First-principles data

When the (100) face of monoclinic In3Ag2 in C2/m (9.0 Å film) is calculated with HSEsol (remark: doubtful: it includes the strain energy of another functional's geometry), the specific surface energy is 0.5 J/m².
We ran SOGGA on trigonal AlIn2La6 in P31m and found that its density of states within about 0.4 eV of the Fermi energy is 1.268 states/eV per atom.
We ran LDA on aluminum on the gallium site in tetragonal Ga4Pt4Ca3 in I-42m (1 in 12) and found that its density of states within about 0.4 eV of the Fermi energy is 0.337 states/eV per atom.
We ran HSE06+D3 on monoclinic ZrSnBr6 in C2/m and found that its theoretical minimum vertical band gap is 2.696 eV.